DFT results

Calculations on tetragonal Zr4Al [I4/m] with PBEsol yield a bulk elastic modulus of 101 GPa.
With r²SCAN, we obtain for a substitutional In impurity at the Ti site in tetragonal ordered MgZr0.5Ti0.5O3 [P4mm] (substituted fraction x = 1/4) a substitution energy of 7.54 eV.
With LDA, we obtain for the (100) surface plane of tetragonal SrCu2SiS4 [I-42m] (film thickness 9.2 Å) an E_vac − E_VBM of 5.06 eV.
With TASK, we obtain for Zr3NiLiCuAl3 [P-62c] a density of states N(E) averaged over approximately EF ± 0.4 eV of 0.496 states/eV per atom.
Calculations on the (11-20) surface plane of rhombohedral cadmium monosulfide [R3m] (film thickness 10.3 Å) with HSE06 yield a calculated Eg^dir of 2.615 eV. In experiments on bulk CdS (wurtzite, P63mc), the band gap is 2.5 eV.
Calculations on Y3Si [Pnma] with mBEEF (remark: doubtful: it includes the strain energy of another functional's geometry) yield a ΔHf of -0.47 eV/atom.
Calculations on monoclinic Y3Ni8Ga [Cm] with r2SCAN+SOC yield a density of states N(E) averaged over approximately EF ± 0.4 eV of 0.746 states/eV per atom.
With PBEsol, we obtain for a (10-11) film of Ta6Al7 (about 13 Å thick, with Ga for the outermost Al) a ⟨dNN⟩ of 2.628 angstrom, a vertical distance between the top and bottom atoms of 12.72 angstrom and a substituent–host nearest-neighbor distance in the film of 2.686 angstrom.
Calculations on a neutral Se vacancy defect (site 2 of 4) in monoclinic HfZr2TaSe8 [P2/m] (periodic cell with 24 atoms) with r2SCAN+rVV10 yield a density of states N(E) averaged over approximately EF ± 0.4 eV of 0.337 states/eV per atom.
Calculations on a neutral Au vacancy (4-fold site) in Sr2Au3CuGa4 [C222] (30-atom cell) with r²SCAN yield an average outward displacement of the defect's nearest neighbors of -0.262 angstrom and a max. displacement of host atoms of 0.315 angstrom.
With HSEsol, we obtain for a neutral S vacancy defect (next to 1 Hf and 2 Zr) in a sheet of HfZr2S3Se3 (periodic cell with 27 atoms) a calculated widest band gap in the vicinity of the Fermi level of 1.529 eV.
With TM, we obtain for the (010) surface plane of orthorhombic calcium dioxide [Pna2_1] (film thickness 5.4 Å) (remark: doubtful: the run may have ended in a false, metastable or unconverged electronic or spin state) an electron affinity of 2.19 eV.
With MACE-MPA-0 (machine-learned potential), we obtain for RuGa2 [Fddd] a mean atomic volume of 14.4 Å^3/atom.
Calculations on a substitutional Cd impurity at the Zn site in monoclinic CaZnTeO5 [C2/c] (substituted fraction x = 1/4) with PBEsol yield a substitution energy of 1.41 eV.
With r2SCAN+SOC, we obtain for As substituting for Au in A15 V3Au [Pm-3n] (1 in 8) a density of states N(E) averaged over approximately EF ± 0.4 eV of 1.196 states/eV per atom.
Calculations on the (10-10) surface plane of hexagonal Ni5Si [P-62m] (film thickness 14.7 Å) with r2SCAN+rVV10 yield a work function of 4.67 eV.
Calculations on the (001) surface plane of perovskite calcium metaplumbate (film thickness 11.3 Å) with PBEsol yield a surface energy γ of 0.97 J/m².
Calculations on tetragonal Ga4GeSb2Te [I-42m] with N12 (remark: doubtful: it includes the strain energy of another functional's geometry) yield a ΔHf of -0.15 eV/atom.
Calculations on tetragonal Fe4Pt3Ni7 [P4/mmm] with MVS yield a density of states N(E) averaged over approximately EF ± 0.4 eV of 0.928 states/eV per atom, a spin polarization near EF of -66.17 % and a highest spin magnetic moment among all atomic sites of 2.995 μB.
Calculations on Cu4Rh2TiAl5 [I4/mmm] with PBEsol yield a density of states N(E) averaged over approximately EF ± 0.4 eV of 0.383 states/eV per atom.
Calculations on rhombohedral HfTeHBr [R3m] with HSE06+D3 yield a unit-cell edge length a of 3.625 angstrom, a c-axis lattice parameter of 21.86 angstrom, a volumetric mass density of 7.753 g/cm^3, a ⟨dNN⟩ of 2.454 angstrom and an average distance between Te and its 6 nearest neighbours of 2.855 angstrom.
With HSEsol, we obtain for the (10-10) surface of Co3Zn [R-3m] (4.3 Å film) a density of states N(E) averaged over approximately EF ± 0.2 eV of 0.227 states/eV per atom, a spin polarization near EF of 0.44 % and a highest spin magnetic moment among all atomic sites of 2.114 μB.
Calculations on CsBrF [I4/mmm] with SevenNet-l3i5 (machine-learned potential) yield a mean atomic volume of 33.0 Å^3/atom.
Calculations on the (100) surface of Sc4SbTe3 [I4/mmm] (8.7 Å film) with r²SCAN yield a work function of 3.24 eV.